Calculated properties

## a regular Hf atom (as a self-trapping site) near the interface of amorphous HfO2 on amorphous SiO2, 0.9 Å into the amorphous HfO2 from interface 2, at a site bonded to 5 O
HISS results
remark: one site in one model; shallow levels aren't counted
q for E_VBM ≤ EF ≤ E_CBM in a-HfO2: 0.00 e